Calculated properties

Crystal  Case  Theory  Remark  Result
amorphous Si3N4 with 4.3 NH2 and 4.3 NH per nm²  reaction N-H* + Ru(tmm)(CO)3 → N-Ru(CO)3(tmm·H)* (Ru(tmm)(CO)3 = tricarbonyl(trimethylenemethane)ruthenium), 1.16 nm² cell, gas at 10 Pa  transition-state theory on rev-vdW-DF2//r2SCAN+rVV10  this method missed its lab check on sticking probabilities; its edge-sharing tetrahedra may be unusually reactive; one patch of a glass that a learned potential made; the adsorbed and transition states count from slightly different forms of the surface; the reference surface relaxed to a lower form; the saddle may be that of another motion; the slab has a lower form; with estimated vibrations  Arrhenius E_a of the reaction from the adsorbed state at 250 °C 0.94 eV; log10 of the forward rate constant from the adsorbed state (s⁻¹) at 250 °C 3.6; log10 of the forward turnover frequency in s⁻¹ at 250 °C, neglecting the reverse reaction -4.7
bare Co(0001)  reaction HfCl4 → HfCl3* + Cl* at a full inhibitor layer of bis(dimethylamino)dimethylsilane (bound by SiMe2(NMe2)2 → SiC6H17N2* + ½ H2; 0.7 per nm²), 1.47 nm² cell, gas at 10 Pa  transition-state theory on optB88-vdW//r2SCAN+rVV10  not checked against measurements; with estimated vibrations  Arrhenius E_a of the reaction from the adsorbed state at 250 °C 0.26 eV; log10 of the forward rate constant from the adsorbed state (s⁻¹) at 250 °C 10.6; common logarithm of the rate coefficient for the reverse process (per second) at 250 °C 9.2; log10 of the forward turnover frequency in s⁻¹ at 250 °C, neglecting the reverse reaction 4.1
clean platinum (111) surface  reaction MoCl5 → MoCl4* + Cl* at a full inhibitor layer of aniline (bound by aniline → aniline*; 1.8 per nm²), less one molecule per cell,, 10 Pa gas pressure, 1.67 nm² cell  transition-state theory on rev-vdW-DF2//r2SCAN+rVV10  not checked against measurements; with estimated vibrations  Arrhenius E_a of the reaction from the adsorbed state at 400 °C 0.14 eV; log10 of the forward rate constant from the adsorbed state (s⁻¹) at 400 °C 12.2; log10 of the forward turnover frequency in s⁻¹ at 400 °C, neglecting the reverse reaction 4.1
amorphous SiO2 surface with an OH density of 4.1 nm⁻²  reaction O-H* + MoO2Cl2 → O-MoO2Cl* + HCl at a full inhibitor layer of hexamethyldisilazane (bound by SiMe3(NHSiMe3) + H* → SiC3H9* + SiC3H11N; 2.8 per nm²), 10 Pa gas pressure, 1.45 nm² cell  transition-state theory on ωB97M-V//r2SCAN+rVV10  not checked against measurements; one patch of a glass that a learned potential made; the slab has a lower form; with estimated vibrations  Arrhenius E_a of the reaction from the adsorbed state at 400 °C 1.01 eV; log10 of the forward rate constant from the adsorbed state (s⁻¹) at 400 °C 3.8; common logarithm of the rate coefficient for the reverse process (per second) at 400 °C 7.4; decadic logarithm of the reaction probability per incident molecule at 400 °C -10.2
bare TiN(100)  reaction Ru(tmm)(CO)3 → Ru(tmm)(CO)2* + CO* (Ru(tmm)(CO)3 = tricarbonyl(trimethylenemethane)ruthenium) at a full inhibitor layer of aniline (bound by aniline → C6H6N* + ½ H2; 4.5 per nm²), 1.78 nm² cell, gas at 10 Pa  transition-state theory on optB88-vdW//r2SCAN+rVV10  not checked against measurements; from a constrained structure, not a true saddle; its electronic state is in doubt; the inhibitors move aside, over an unknown barrier; with estimated vibrations  Arrhenius E_a of the reaction from the adsorbed state at 250 °C 4.63 eV; log10 of the forward rate constant from the adsorbed state (s⁻¹) at 250 °C -33.3; decadic logarithm of the reaction probability per incident molecule at 250 °C -46.8
bare Cu(111)  reaction HfCp(NMe2)3 → Hf(C5H5)(NMe2)2* + NMe2* (HfCp(NMe2)3 = (cyclopentadienyl)tris(dimethylamido)hafnium) at a full inhibitor layer of benzotriazole (bound by benzotriazole → C6H4N3* + ½ H2; 4.7 per nm²), 1.48 nm² cell, gas at 10 Pa  transition-state theory on rev-vdW-DF2//r2SCAN+rVV10  not checked against measurements; a surface atom is drawn up, over an unknown barrier; from a constrained structure, not a true saddle; with estimated vibrations  Arrhenius E_a of the reaction from the adsorbed state at 250 °C 3.56 eV; log10 of the forward rate constant from the adsorbed state (s⁻¹) at 250 °C -24.5; decadic logarithm of the reaction probability per incident molecule at 250 °C -39.3
clean ruthenium (0001) surface  reaction CHO2* + H2O → HCOOH + OH* at a full inhibitor layer of HCOOH (bound by HCOOH → CHO2* + ½ H2; 7.6 per nm²), 10 Pa gas pressure, 1.57 nm² cell  transition-state theory on r2SCAN+rVV10  this method missed its lab check on layers' densities and losses  Arrhenius E_a of the reaction from the adsorbed state at 250 °C 1.84 eV; log10 of the prefactor of the reaction from the adsorbed state in s⁻¹ at 250 °C 13.1; log10 of the forward rate constant from the adsorbed state (s⁻¹) at 250 °C -4.6; decadic logarithm of the reaction probability per incident molecule at 250 °C -12.5
clean tungsten (110) surface  reaction [C2H3O2]* + HfCp2Cl2 → Cl* + [C2H3O2]Hf(C5H5)2Cl* (HfCp2Cl2 = dichlorobis(cyclopentadienyl)hafnium) at a full inhibitor layer of acetic acid (bound by AcOH → C2H3O2* + ½ H2; 7.4 per nm²), less one molecule per cell,, 10 Pa gas pressure, 1.48 nm² cell  transition-state theory on rev-vdW-DF2//r2SCAN+rVV10  not checked against measurements; a structure isn't fully relaxed; an upper limit; from a constrained structure, not a true saddle; its electronic state is in doubt; the true top may be higher; with estimated vibrations  Arrhenius E_a of the reaction from the adsorbed state at 250 °C 2.09 eV; log10 of the forward rate constant from the adsorbed state (s⁻¹) at 250 °C -8.1
hydroxylated monoclinic ZrO2(-111) facet bearing 4.5 bridging OH groups per square nanometer  reaction C4H10O3P* + H2 → BuPO3H2 + H* at a full inhibitor layer of butylphosphonic acid (bound by BuPO3H2 + OH* → PC4H10O3* + H2O; 4.5 per nm²), 10 Pa gas pressure, 1.33 nm² cell  transition-state theory on HSE06-D3(BJ)//r2SCAN+rVV10  r2SCAN+rVV10 missed its lab check on layers' densities and losses; an unconfirmed saddle; the reference surface relaxed to a lower form; the saddle may be that of another motion; with estimated vibrations  Arrhenius E_a of the reaction from the adsorbed state at 250 °C 2.73 eV; log10 of the forward rate constant from the adsorbed state (s⁻¹) at 250 °C -15.7; decadic logarithm of the reaction probability per incident molecule at 250 °C -29.0
clean molybdenum (110) surface  reaction [C6H5N]H* + Hf(NMe2)4 → [C6H5N]Hf(NMe2)3* + HNMe2 (Hf(NMe2)4 = tetrakis(dimethylamido)hafnium) at a full inhibitor layer of aniline (bound by aniline → C6H6N* + ½ H2; 2.6 per nm²), 10 Pa gas pressure, 1.54 nm² cell  transition-state theory on r2SCAN+rVV10  not checked against measurements; with estimated vibrations  Arrhenius E_a of the reaction from the adsorbed state at 250 °C 1.21 eV; log10 of the prefactor of the reaction from the adsorbed state in s⁻¹ at 250 °C 9.1; log10 of the forward rate constant from the adsorbed state (s⁻¹) at 250 °C -2.5; common logarithm of the rate coefficient for the reverse process (per second) at 250 °C 1.4; decadic logarithm of the reaction probability per incident molecule at 250 °C -14.1
wurtzite CoO(0001) with 5.7 bridging OH per nm² (a model of native cobalt oxide)  reaction C2H3O2* + H2 → AcOH + H* at a full inhibitor layer of acetic acid (bound by AcOH + OH* → C2H3O2* + H2O; 5.7 per nm²), 10 Pa gas pressure, 1.40 nm² cell  transition-state theory on HSE06-D3(BJ)//r2SCAN+rVV10  r2SCAN+rVV10 missed its lab check on layers' densities and losses; a higher saddle may lie on the way; the saddle may be that of another motion; the top comes before the co-reactant splits  Arrhenius E_a of the reaction from the adsorbed state at 250 °C 0.97 eV; log10 of the forward rate constant from the adsorbed state (s⁻¹) at 250 °C 2.6; common logarithm of the rate coefficient for the reverse process (per second) at 250 °C 10.4; decadic logarithm of the reaction probability per incident molecule at 250 °C -17.3
amorphous HfO2 surface with an OH density of 6.7 nm⁻²  reaction C3H9OSi* + H2O → C3H10OSi + OH* at a full inhibitor layer of (diethylamino)trimethylsilane (bound by SiMe3(NEt2) + H* → SiC3H9* + C4H11N; 2.5 per nm²), 10 Pa gas pressure, 1.19 nm² cell  transition-state theory on rev-vdW-DF2//r2SCAN+rVV10  r2SCAN+rVV10 missed its lab check on layers' densities and losses; one patch of a glass that a learned potential made  Arrhenius E_a of the reaction from the adsorbed state at 250 °C 0.81 eV; log10 of the forward rate constant from the adsorbed state (s⁻¹) at 250 °C 4.2; common logarithm of the rate coefficient for the reverse process (per second) at 250 °C 12.5; decadic logarithm of the reaction probability per incident molecule at 250 °C -5.1